DFT results

With r²SCAN+rVV10, we obtain for tin vacancy in free-standing single-layer SnO (remark: not checked against measurements) a ΔH$_f$ for q = 0 with α-Sn as the reservoir of 3.00 eV, a ΔE$_f$, neutral charge state, Sn-rich conditions of 3.00 eV and a ΔE$_f$, neutral charge state, O-rich conditions of 0.37 eV. Calculations on an adatom of H on free-standing monolayer 2H-WS2 with HSE06 hybrid DFT (remark: not checked against measurements) yield a formation enthalpy of the neutral defect with respect to H$_2$(g) of 1.93 eV. With r²SCAN+rVV10, we obtain for In_Mo point defect in suspended monolayer 2H-MoSe$_2$ (remark: a lower bound, as the guest's own compounds aren't counted; not checked against measurements) an E$_{form}$ (neutral, Mo-rich, solid In reservoir) of 4.06 eV and an E$_{form}$ (neutral, Se-rich, solid In reservoir) of 2.01 eV. Calculations on an adatom of Na on free-standing monolayer 2H-WSe2 with r²SCAN+rVV10 (remark: depends on the cell's size; a carrier spreads over the cell; not checked against measurements) yield an uncharged-defect formation energy (μ_Na from bulk bcc Na) of 0.24 eV. With HSE06 hybrid DFT, we obtain for substitutional Ta on the Mo site next to Te vacancy in freestanding 2H-MoTe$_2$ monolayer (remark: a lower bound, as the guest's own compounds aren't counted; not checked against measurements) a neutral defect formation energy (Mo-rich, Ta from bcc Ta) of 1.67 eV and a neutral defect formation energy (Te-rich, Ta from bcc Ta) of 1.17 eV. Calculations on NH_S substitutional complex in monolayer 1T-HfS$_2$ without substrate with r²SCAN+rVV10 (remark: not checked against measurements) yield a formation energy when neutral (from N2 gas, H2 gas and α-S) of 0.01 eV. With r²SCAN+rVV10, we obtain for CN substituting for S in freestanding monolayer 2H-MoS$_2$ (remark: a lower bound, as the guest's own compounds aren't counted; not checked against measurements) an E$_f$ (q = 0), Mo-rich, μ_C from graphite and μ_N from N$_2$ gas of 2.26 eV and an E$_f$ (q = 0), S-rich, μ_C from graphite and μ_N from N$_2$ gas of 3.65 eV. With rev-vdW-DF2, we obtain for substitutional In on the Sn site in freestanding 1T-SnS$_2$ monolayer (remark: not checked against measurements) a formation energy of the neutral defect relative to solid In and α-Sn of 0.87 eV. Calculations on a single Au atom adsorbed on a suspended h-BN monolayer with HSE06 hybrid DFT (remark: not checked against measurements) yield a formation enthalpy of the neutral defect with respect to fcc Au of 2.87 eV. With r²SCAN+rVV10, we obtain for substitutional Mo on the Zr site in freestanding 1T-ZrSe$_2$ monolayer (remark: not checked against measurements) a formation energy when neutral (from bcc Mo and hcp Zr) of 3.89 eV. Calculations on Sn at the Ge site of monolayer GeS in its puckered, phosphorene-type phase (free-standing) with HSE06 hybrid DFT (remark: not checked against measurements) yield a formation energy when neutral (from α-Sn and diamond-structure Ge) of -0.33 eV. With r²SCAN+rVV10, we obtain for substitutional C on the S site in freestanding 1T-ZrS$_2$ monolayer (remark: the same atoms are lower as another defect; not checked against measurements) a formation energy when neutral (from graphite and α-S) of 5.15 eV. Calculations on substitutional N on the Se site in freestanding 1T-PtSe$_2$ monolayer with HSE06 hybrid DFT (remark: a hybrid suits the metal reservoir poorly; a lower bound, as the guest's own compounds aren't counted; not checked against measurements) yield an E$_{form}$ of the neutral defect, Pt-rich, N reference: N$_2$ gas of 2.86 eV and an E$_{form}$ of the neutral defect, Se-rich, N reference: N$_2$ gas of 3.64 eV. With HSE06 hybrid DFT, we obtain for substitutional Zr on the Hf site in freestanding 1T-HfSe$_2$ monolayer (remark: a lower bound, as the guest's own compounds aren't counted; not checked against measurements) a defect formation energy in the neutral charge state, Hf-rich limit, hcp Zr reference of -0.05 eV and a defect formation energy in the neutral charge state, Se-rich limit, hcp Zr reference of -4.70 eV. Calculations on an adatom of Se on the Se face on free-standing monolayer WSSe (Janus 2H) with r²SCAN+rVV10 (remark: not checked against measurements) yield a formation energy for q = 0 with μ_Se = E(bulk Se) of 1.46 eV. Calculations on isolated copper adatom on an unsupported phosphorene monolayer with HSE06 hybrid DFT (remark: not checked against measurements) yield a formation enthalpy of the neutral defect with respect to fcc Cu of 1.41 eV. Calculations on Sb adsorbed on free-standing monolayer 1T-SnSe$_2$ with HSE06 hybrid DFT (remark: depends on the cell's size; not checked against measurements) yield a formation energy for q = 0 with μ_Sb = E(bulk Sb) of 1.02 eV. Calculations on Ni adsorbed on free-standing monolayer 1T-PtS$_2$ with HSE06 hybrid DFT (remark: the same atoms are lower as another defect; a hybrid suits the metal reservoir poorly; not checked against measurements) yield a formation enthalpy of the neutral defect with respect to fcc Ni of 1.53 eV. With HSE06 hybrid DFT, we obtain for As_Se in free-standing monolayer InSe (remark: a lower bound, as the guest's own compounds aren't counted; not checked against measurements) an E$_{form}$ (neutral, In-rich, solid As reservoir) of 0.61 eV and an E$_{form}$ (neutral, Se-rich, solid As reservoir) of 1.90 eV.